HISS gives interstitial Rh in monoclinic HfO2 in P21/c (net spin 0 μB at charge +3 and 1 μB at charge +2) (remark: a lower electronic state was found; an unsure charge correction; such values missed their lab check) a vertical emission energy if radiative (electron capture at charge +3) of 2.41 eV.
ωB97X-D3(BJ) predicts that the ligand-exchange pathway from SiCl(CH3)3 + Zn(C2H5)2 to Si(CH2CH3)(CH3)3 + Zn(C2H5)Cl in the gas phase has a reaction entropy at 298 K and 1 bar of -1.3 J/(mol K) and a zero-point contribution to the reaction enthalpy of 2.7 kJ/mol.
harmonic transition-state theory on RPBE//rev-vdW-DF2 gives the reaction MoO(NH3)* → Mo(NH2)(OH)* on Mo/N-terminated β-Mo2N(001) (remark: the program warned about an electronic state) a log10 of the backward rate constant in s⁻¹ (300 °C) of 1.5.
HISS predicts that an O vacancy near the interface of m-HfO2(001) on a-SiO2 (2-coordinated site (all Si) in amorphous SiO2, 3.4 Å away from interface 1) (remark: one site in one model; shallow levels aren't counted) has a stable charge with the Fermi level at the VBM of monoclinic HfO2 of 2 e and a stable charge with the Fermi level at the CBM of monoclinic HfO2 of 0.00 e.
r2SCAN + T-matrix and Boltzmann transport gives interstitial Na in 3C-SiC in F-43m (charge +1, no free-carrier scattering, 1e20 defects/cm³) (remark: this method missed its lab check on dopants that give free carriers; the defect's scattering is probably a little low; may not be converged in the phonon mesh) a lattice thermal conductivity at 300 K (with only the defect's force-constant change, as if it had no mass) of 313 W/(m K).
rev-vdW-DF2//r2SCAN+rVV10 predicts that the reaction HCl(g) → HCl(surface, split or whole) on initially bare amorphous InGaZnO4 surface at an adsorbed HCl coverage of 1.7 nm⁻² (1.16 nm² surface cell) (remark: not checked against measurements; a rebuilt layer, which a real surface needn't reach; one patch of a glass that a learned potential made) has a mean reaction energy (from zero up to this coverage) of -2.10 eV and a mean reaction energy (from 0.9 per nm² up to this coverage) of -1.91 eV.
ωB97X-D3(BJ) predicts that gaseous Hf(OEt)4 (name: tetraethoxohafnium) has a Hirshfeld charge on the Hf atom of 0.85 e and a Hirshfeld charge on each ethoxo ligand of -0.21 e.
LC-ωPBE-D3(BJ)/SMD//B3LYP-D4 predicts that F⁻-promoted aqueous Si-Si hydrolysis in Si(SiH3)F2-SiH3 (Si cluster model) (3 additional explicit water molecules, 1 M etchant, associative mechanism) (remark: this method missed its lab check; the change with temperature is unreliable) has a log10 of the Eyring rate per bond in s⁻¹ (80 °C, 1 mol/L of etchant) of 0.4.
r2SCAN+rVV10 gives a tetragonal P4mm KNbO3(001) slab between two Ir-terminated IrAl(001) contacts held at the same potential (17 cation planes thick, ending in KO, CsCl-type IrAl strained to fit the film, abrupt single-domain model, at the interface that the polarization points away from) (remark: not checked against measurements; the electrode is strained by up to 6.1%) an areal density of contacts from the film's O to the electrode's Ir of 6.3 per nm², a shortest length of contacts from the film's O to the electrode's Ir of 2.00 Å, a mean length of contacts from the film's O to the electrode's Ir of 2.00 Å, an areal density of contacts from the film's K to the electrode's Ir of 31.7 per nm², a shortest length of contacts from the film's K to the electrode's Ir of 2.66 Å and a mean length of contacts from the film's K to the electrode's Ir of 3.49 Å.
r2SCAN-D4//ωB97X-D3(BJ) gives gaseous SiOCl2 (name: dichlorooxosilicon) (remark: not checked against measurements) a vertical electron affinity of 0.42 eV, an adiabatic electron affinity of 1.95 eV and an anion vertical detachment energy of 3.13 eV.
r2SCAN meta-GGA predicts that amorphous TiSi (remark: not checked against measurements; a learned potential made the glass) has a density of 4.21 g/cm³ and a rough bulk modulus of 140 GPa.
HSE06 hybrid DFT gives one H atom captured in an O vacancy in a-InGaZnO_x (In:Ga:Zn = 4:1:1) (remark: a learned potential made the glass; not checked against measurements) a standard deviation over sites of the reaction energy per H of filling the vacancy from H2 gas (charge 0 when empty and +1 when filled, Fermi level at the conduction band minimum) of 0.21 eV and a standard deviation over sites of the reaction energy per H of filling the vacancy from H2 gas (charge +2 when empty and +1 when filled, Fermi level at the conduction band minimum) of 0.47 eV.